Calculated properties

- pristine W(110) after an uptake of 4.7 Cl atoms nm⁻², recoil ejection of W from the surface, single MD trajectory, 13.31 eV outward normal recoil of W (10 W-W, 2 W-Cl surface bonds, depth 1.83 Å below the top atom), cell area 0.85 nm², 0 K: r²SCAN molecular dynamics force on W at 158.46 fs (positive back toward the surface) 1.18 eV/Å, force on W at 203.11 fs (positive back toward the surface) 0.77 eV/Å, force on W at 252.23 fs (positive back toward the surface) 0.45 eV/Å, force on W at 314.75 fs (positive back toward the surface) 0.14 eV/Å, force on W at 377.26 fs (positive back toward the surface) 0.08 eV/Å